Simulation summary

Formula	Space group	Method	V/N [Å3/atom]
Si2Se3O	C2	MACE-MPA-0+D3(BJ) (machine-learned potential)	23
Ti5Pd3	P4/mmm	DFT (PBEsol)	15